Computed values

Within r²SCAN+rVV10, an F atom (in C5H4F3O2, which has no bond to the surface; bonded to C; one of 3 alike) of reacted trifluoroacetylacetone (enol) (split into C5H4F3O2 (with no bond to the surface) and H (on N)) on β-Si3N4(0001) with 6.0 NH2 and 6.0 NH per nm² (coverage 0.67 per nm²) (remark: other products may be lower) is found to have a d_F-C of 1.36 angstrom and a height relative to the topmost heavy atom of the surface before adsorption of 2.3 angstrom.

An F atom (bonded to C; one of 3 alike) of intact adsorbed CF4 on fluorinated monoclinic HfO2(001) surface with 7.6 bridging F atoms per nm² (at a coverage of 0.95/nm²) was studied in r²SCAN+rVV10 (remark: one of several forms of this termination; the surface is metastable, as it has a lower form), where its d_F-C equals 1.31 angstrom and its height relative to the topmost heavy atom of the surface before adsorption equals 2.7 angstrom.